Simulation summary

ScBaRbSi2O7 [P2_1/m, No. 11] by r²SCAN -> density 4.27 g/cm³, energy above competing phases -23 meV/atom, cohesive energy 6.21 eV/atom
BeZnS2 [Pna2_1, No. 33] by r2SCAN+rVV10 -> density 3.45 g/cm³, energy above competing phases 12 meV/atom, cohesive energy 4.02 eV/atom
Ra2Ba6Pt3P3 [R3] by r²SCAN -> density 6.92 g/cm³, energy above competing phases 36 meV/atom, cohesive energy 4.02 eV/atom, states at Fermi level 0.61 per eV per atom
ReP2 [C2/m] by r²SCAN -> density 9.50 g/cm³, states at Fermi level 0.158 per eV per atom [expt.: ReP2 (cubic): density 8.83 g/cm³]